Hf3Si2 (P4/mbm), substitutional Ir impurity at the Si site, 1 in every 12 substituted | MGGAC | mean density of states in a window of roughly ±0.4 eV centred on E_F: 0.609 states/eV per atom
Pb3Sn2HgTe6 (Pm) | r2SCAN+SOC | mean density of states in a window of roughly ±0.4 eV centred on E_F: 0.179 states/eV per atom